rev-vdW-DF2//r2SCAN+rVV10 predicts that the reaction Sb (adatom) + Si (top layer) → Sb (top layer) + Si (adatom) (incorporation of an adatom) on clean Si(001)-2×1 with +1.5% in-plane biaxial strain (periodic surface cell, 2.44 nm²) (remark: not checked against measurements) has a ΔE_inc (negative if favourable) of -0.28 eV.
RPBE//r2SCAN+rVV10 predicts that the reaction Sn (adatom) + Si (top layer) → Sn (top layer) + Si (adatom) (incorporation of an adatom) on adsorbate-free Si(001)-(2×1) (periodic surface cell, 2.36 nm²) (remark: not checked against measurements) has a ΔE_inc (negative if favourable) of 0.24 eV.
rev-vdW-DF2//r2SCAN+rVV10 gives the reaction Ga (adatom) + In (top layer) → Ga (top layer) + In (adatom) (incorporation of an adatom) on clean InN(11-20) (1.40 nm² cell) (remark: not checked against measurements; includes a rearrangement of the surface) a ΔE_inc (negative if favourable) of -1.14 eV.
RPBE//r2SCAN+rVV10 predicts that the reaction P (adatom) + As (top layer) → P (top layer) + As (adatom) (incorporation of an adatom) on clean Si(001)-(2×1) surface with As as the topmost atomic layer (periodic surface cell, 2.36 nm²) (remark: not checked against measurements) has a ΔE_inc (negative if favourable) of -0.27 eV.
rev-vdW-DF2//r2SCAN+rVV10 gives the reaction Si (adatom) + Ge (top layer) → Si (top layer) + Ge (adatom) (incorporation of an adatom) on clean Ge(001)-2×1 (2.56 nm² cell) (remark: not checked against measurements) a ΔE_inc (negative if favourable) of -0.28 eV.
rev-vdW-DF2//r2SCAN+rVV10 predicts that the reaction Al (adatom) + Si (top layer) → Al (top layer) + Si (adatom) (incorporation of an adatom) on clean Si(001)-2×1 with −1.5% in-plane biaxial strain (periodic surface cell, 2.29 nm²) (remark: not checked against measurements) has a ΔE_inc (negative if favourable) of 0.10 eV.
r2SCAN+rVV10 predicts that the reaction Sb (adatom) + As (top layer) → Sb (top layer) + As (adatom) (incorporation of an adatom) on clean Si(001)-(2×1) surface with As as the topmost atomic layer (periodic surface cell, 2.36 nm²) (remark: not checked against measurements) has a ΔE_inc (negative if favourable) of 0.37 eV.
rev-vdW-DF2//r2SCAN+rVV10 predicts that the reaction Be (adatom) + Al (top layer) → Be (top layer) + Al (adatom) (incorporation of an adatom) on AlN(101̄0) clean surface (periodic surface cell, 1.23 nm²) (remark: not checked against measurements) has a ΔE_inc (negative if favourable) of -0.76 eV.
HSE06-D3(BJ)//r2SCAN+rVV10 predicts that the reaction In (adatom) + Ge (top layer) → In (top layer) + Ge (adatom) (incorporation of an adatom) on adsorbate-free Ge(001)-(2×1) (periodic surface cell, 2.56 nm²) (remark: not checked against measurements) has a ΔE_inc (negative if favourable) of 0.29 eV.
RPBE//r2SCAN+rVV10 predicts that the reaction Zn (adatom) + Al (top layer) → Zn (top layer) + Al (adatom) (incorporation of an adatom) on AlN(112̄0) clean surface (periodic surface cell, 1.07 nm²) (remark: not checked against measurements) has a ΔE_inc (negative if favourable) of 1.97 eV.
r2SCAN+rVV10 predicts that the reaction C (adatom) + Si (top layer) → C (top layer) + Si (adatom) (incorporation of an adatom) on clean Si(001)-2×1, strained by +1.5% in its plane (2.44 nm² cell) (remark: not checked against measurements; a bare dimer is flat rather than buckled in some state; on this stretched face a flat dimer may be lower) has a ΔE_inc (negative if favourable) of -0.84 eV.
RPBE//r2SCAN+rVV10 gives the reaction In (adatom) + Si (top layer) → In (top layer) + Si (adatom) (incorporation of an adatom) on clean Si(001)-2×1, strained by +1.5% in its plane (2.44 nm² cell) (remark: not checked against measurements; includes a change in the dimers' buckling and spins) a ΔE_inc (negative if favourable) of 0.71 eV.
r2SCAN+rVV10 predicts that the reaction Se (adatom) + Ge (top layer) → Se (top layer) + Ge (adatom) (incorporation of an adatom) on clean Ge(001)-2×1 (2.56 nm² cell) (remark: not checked against measurements) has a ΔE_inc (negative if favourable) of 0.00 eV.
rev-vdW-DF2//r2SCAN+rVV10 predicts that the reaction Al (adatom) + Ga (top layer) → Al (top layer) + Ga (adatom) (incorporation of an adatom) on clean GaAs(110) (1.35 nm² cell) (remark: not checked against measurements; includes a rearrangement of the surface) has a ΔE_inc (negative if favourable) of -0.59 eV.
RPBE//r2SCAN+rVV10 gives the reaction Si (adatom) + Al (top layer) → Si (top layer) + Al (adatom) (incorporation of an adatom) on AlAs(110) clean surface (periodic surface cell, 1.36 nm²) (remark: not checked against measurements) a ΔE_inc (negative if favourable) of -0.12 eV.
RPBE//r2SCAN+rVV10 predicts that the reaction Ge (adatom) + In (top layer) → Ge (top layer) + In (adatom) (incorporation of an adatom) on clean InN(10-10) (1.61 nm² cell) (remark: not checked against measurements; includes a rearrangement of the surface) has a ΔE_inc (negative if favourable) of -1.12 eV.
HSE06-D3(BJ)//r2SCAN+rVV10 predicts that the reaction Si (adatom) + Al (top layer) → Si (top layer) + Al (adatom) (incorporation of an adatom) on AlN(112̄0) clean surface (periodic surface cell, 1.07 nm²) (remark: not checked against measurements; includes a rearrangement of the surface) has a ΔE_inc (negative if favourable) of -0.51 eV.
HSE06-D3(BJ)//r2SCAN+rVV10 predicts that the reaction P (adatom) + Ge (top layer) → P (top layer) + Ge (adatom) (incorporation of an adatom) on adsorbate-free Ge(001)-(2×1) (periodic surface cell, 2.56 nm²) (remark: not checked against measurements) has a ΔE_inc (negative if favourable) of -0.25 eV.
rev-vdW-DF2//r2SCAN+rVV10 predicts that the reaction Be (adatom) + In (top layer) → Be (top layer) + In (adatom) (incorporation of an adatom) on InN(112̄0) clean surface (periodic surface cell, 1.40 nm²) (remark: not checked against measurements) has a ΔE_inc (negative if favourable) of -2.39 eV.
r2SCAN+rVV10 predicts that the reaction Sb (adatom) + Ge (top layer) → Sb (top layer) + Ge (adatom) (incorporation of an adatom) on clean Ge(001)-2×1 (2.56 nm² cell) (remark: not checked against measurements) has a ΔE_inc (negative if favourable) of -0.26 eV.
HSE06-D3(BJ)//r2SCAN+rVV10 predicts that the reaction Te (adatom) + Si (top layer) → Te (top layer) + Si (adatom) (incorporation of an adatom) on clean Si(001)-2×1, strained by +1.5% in its plane (2.44 nm² cell) (remark: not checked against measurements; includes a change in the dimers' buckling and spins) has a ΔE_inc (negative if favourable) of 0.47 eV.
r2SCAN+rVV10 predicts that the reaction Ge (adatom) + Ga (top layer) → Ge (top layer) + Ga (adatom) (incorporation of an adatom) on GaN(101̄0) clean surface (periodic surface cell, 1.32 nm²) (remark: not checked against measurements) has a ΔE_inc (negative if favourable) of -0.48 eV.
RPBE//r2SCAN+rVV10 gives the reaction Ga (adatom) + Al (top layer) → Ga (top layer) + Al (adatom) (incorporation of an adatom) on AlN(112̄0) clean surface (periodic surface cell, 1.07 nm²) (remark: not checked against measurements; includes a rearrangement of the surface) a ΔE_inc (negative if favourable) of 1.74 eV.